Within r2SCAN+rVV10, a surface O atom (bonded to H and 3 La; donating an H bond to Cl; 0.4 Å above the adsorbate-free surface's top heavy atom) beside reacted HCl (split into Cl (on La) and H (on O)) on bare hexagonal La2O3(0001) (coverage 0.83 per nm²) (remark: other products may be lower) is found to have an oxygen–hydrogen bond length of 0.97 Å, a d_min(O–La) of 2.43 Å, a max. O-La bond distance of 2.62 Å and a H···Cl distance of the donated hydrogen bond of 2.43 Å.
A surface O atom (bonded to H and 2 Zn; donating an H bond to O; 0.1 Å above the adsorbate-free surface's top heavy atom) beside the adsorbed product of the step O-Ga(NMe2)2* + H2O → O-Ga(NMe2)(OH)* + HNMe2 (earlier: Ga(NMe2)3 monomer binds at O-H and loses NMe2 as HNMe2) on hydroxylated (0001) slab of wurtzite ZnO (bridging OH: 5.6 nm⁻²) (coverage 0.92 × 10¹⁴ cm⁻²) was studied in r2SCAN+rVV10 (remark: the slab has an unscreened polarization field; the product may have lower forms), where its oxygen–hydrogen bond length equals 0.98 Å, its oxygen–zinc bond length equals 2.02 Å and its H···O distance of the donated hydrogen bond equals 1.90 Å.